DFT results

[AM05] Cs2H4AsPO8 (Pm) (remark: doubtful: it includes the strain energy of another functional's geometry): alloy formation enthalpy from the P21/m parent compounds CsH2PO4 and CsH2AsO4 = 2.575 meV per atom